DFT results

| Crystal | Space group | Case | Method | Remark | Result |
|---|---|---|---|---|---|
| Cl-terminated Si₀.₅Ge₀.₅(100)-(2×1) with one Cl per dimer atom | - | etch step (*Ge)GeCl3 + H(g) → *Ge• + GeHCl3(g) (H• breaking the last Ge-Ge back bond; once the site has reacted with 2 Cl2), at a site with one Ge that starts bonded to Cl at 2.17, Cl at 2.17, Cl at 2.19 and Ge at 2.57 Å, whose 2.57 Å bond breaks, 1.22 nm² cell | HSE06-D3(BJ)//r2SCAN+rVV10 | not checked against measurements; includes the strain of a crowded layer; one random arrangement of the alloy | reactant adsorption energy (negative if bound) -0.02 eV |
| bare Au(111) | - | ordered monolayer of the alkyne C8H6 (R-C≡CH → RCC* + ½ H2, R = phenyl), 3.43 molecules per nm², 1 per cell | rev-vdW-DF2 | not checked against measurements; without the herringbone reconstruction | reaction energy per molecule relative to the uncoated surface and gas-phase molecules (negative = favorable) -0.21 eV; area-normalized reaction energy with respect to the uncoated substrate and the vapor (negative values favorable) -0.7 eV/nm²; substrate work function before coating 5.47 eV |
| AlH(Me-amd) adsorbed on Al/Cu-terminated θ-CuAl2(101) | - | Me-amd: N,N'-dimethylacetamidinate | optB88-vdW//rev-vdW-DF2 | the same calculation in rev-vdW-DF2 missed its lab check | formation energy taking Al(s), CH₄(g), NH₃(g) and H₂(g) as the reference states 2.35 eV |
| 4H-silicon carbide | - | defect pair of vanadium incorporated on the Si sublattice and Mg incorporated on the Si sublattice, in its lowest form at each charge | r²SCAN | not checked against measurements | ΔV_rel (q = -1, E_F = E_V) 9.7 Å3; relaxation volume in charge state -1 with the Fermi level at the conduction band minimum 9.3 Å3; ∂E^f/∂ε_biax, (001) plane, tensile ε > 0, q = -1, E_F = VBM -263 meV/%; lowest slope of formation energy vs. tensile strain among defect orientations, uniaxial stress along [100], charge -1, Fermi level at the valence band maximum -109 meV/%; strain coefficient of the formation energy (tension positive) for uniaxial loading along [100] with free lateral relaxation, most positive over orientations, charge -1, Fermi level at E_V -103 meV/% |
| wurtzite aluminum nitride | P6₃mc, no. 186 | Ir incorporated on the Al sublattice (IrAl), charge -2, spin 1, about C3v symmetry, nucleus: N with 3 Al at 1.82 to 1.83 Å and 1 Ir at 2.25 Å, 2.25 Å from the atom with the most spin, mean of 3 alike | DD-PBE0 on HSE06 geometries | - | ¹⁴N isotropic hyperfine coupling constant 7.88 MHz; ¹⁴N anisotropic hyperfine constant b (A∥ = a + 2b) 1.82 MHz; ¹⁴N NQCC 1.22 MHz; integrated spin magnetization in the atom's Voronoi volume 0.082 electrons |
| hexagonal lanthana | P3̄m1, no. 164 | C incorporated on the O sublattice (CO), charge 0, spin 1, on the O site with 6 La at a mean 2.73 Å, about C2h symmetry, nucleus: O with 4 La at 2.34 to 2.44 Å, 5.07 Å from the atom with the most spin, mean of 4 alike | HSE | - | isotropic ¹⁷O HFCC -1.90 MHz; anisotropic ¹⁷O hyperfine coupling constant b (A∥ = a + 2b) -0.72 MHz; quadrupolar coupling constant χ of oxygen-17 -0.49 MHz; η_Q 0.21; integrated spin magnetization in the atom's Voronoi volume 0.008 electrons; p-orbital spin population in the atom's PAW sphere 0.007 electrons |
| TaN (tantalum mononitride) | P6̄m2, no. 187 | diffusion of interstitial Cl, at rest Cl takes a site of N and pushes that atom out | r²SCAN | not checked against measurements; the small cell strains the interstitial, raising its energy; the small cell strains the saddle, raising its energy; a lower path may have been missed; reaching this path from the most stable site may cost more | [001] migration barrier ΔE_mig without zero-point vibrational energy (ZPVE) 4.13 eV; [001] migration barrier ΔE_mig including zero-point vibrational energy (ZPVE) 4.12 eV |
| hydroxylated α-Al₂O₃(0001), with 15.3 bridging OH per nm² | - | reaction O-ZrCl3* + H2O → O-ZrCl2(OH)* + HCl (co-reactant's ligand exchange; following O-H* + ZrCl4 → O-ZrCl3* + HCl; the grafted Zr is bonded to one O and two OH of the surface), 1.37 nm² cell | transition-state theory on rev-vdW-DF2//r2SCAN+rVV10 | r2SCAN+rVV10 missed its lab check on barriers; the products lie above the transition state | base-10 logarithm of the forward reaction rate constant (s⁻¹) from the adsorbed complex at 300 °C 8.0; base-10 logarithm of the forward reaction rate constant (s⁻¹) from the adsorbed complex at 400 °C 8.8 |
| sinoite (disilicon dinitride oxide) | - | defect pair of a N-site vacancy and C incorporated on the N sublattice (VN–CN), charge +2 | r²SCAN | such values missed their lab check | initial-state N 1s core-level binding energy shift relative to the pristine crystal for an atom 3.6 Å from the defect center (higher value of 2 inequivalent site types at that distance) 1.86 eV; initial-state O 1s core-level binding energy shift relative to the pristine crystal for an atom 4.0 Å from the defect center 1.86 eV; initial-state N 1s core-level binding energy shift relative to the pristine crystal for an atom 4.1 Å from the defect center 1.51 eV; initial-state N 1s core-level binding energy shift relative to the pristine crystal for an atom 4.2 Å from the defect center 0.78 eV; initial-state N 1s core-level binding energy shift relative to the pristine crystal for an atom 5.7 Å from the defect center 2.54 eV |
| PdSi | Pnma | free-standing 0.43 nm diameter [001] nanowire, 6 atoms per repeat, as Pd3Si3 | r²SCAN | partly reconstructed from the ideal cut | average relaxation-induced bond strain with respect to the ideal as-cut geometry -4.2 %; maximum internuclear distance across the wire 4.4 Å |
| β-Ga2O3 | C2/m | Li on Ga's site, charge 0, spin 1, on the Ga site with 4 O at a mean 1.84 Å, about C1 symmetry, nucleus: Ga with 6 O at 1.92 to 2.08 Å, 4.41 Å from the atom with the most spin | r2SCAN on HSE06 geometries | the isotropic part lacks core polarization; in a test radical the isotropic part was over 25% off the all-electron value | gallium-69 contact hyperfine constant -28.7 MHz; b(⁶⁹Ga) (axial hf term, A∥ = a + 2b) 0.23 MHz |
| gas-phase dissociative electron attachment e⁻ + Y(NH2)(OEt)2 → Y(OEt)2 + NH2⁻ | - | - | ωB97M-V//ωB97X-D3(BJ) | not checked against measurements | thermodynamic threshold energy at 0 K 3.43 eV |